Calculated properties

Task: estimate the DFT-HSE06 result for a neutral Br antisite on the Ge site in cubic Cs₂GeBr₆ [Fm3̄m] (36-atom cell, from the pure elements).
Answer: E_f 4.93 eV

Task: estimate the PET-OMat-S (machine-learned potential) result for the neutral N self-interstitial in hexagonal ordered Ta₀.₆Nb₀.₄N [P6̄m2] (40-atom cell, from the pure elements).
Answer: E_f 4.11 eV

Task: estimate the PET-OMAD-S (machine-learned potential) result for neutral interstitial H in trigonal NbWIrO₉ [P3] (36-atom cell, from the pure elements).
Answer: E_f -1.69 eV

Q: What does r2SCAN+D3(BJ) give for a neutral missing F atom (site 1 of 3) in triclinic PtInF₆ [P1̄] (32-atom cell, from the pure elements)?
A: The E_f is 2.66 eV.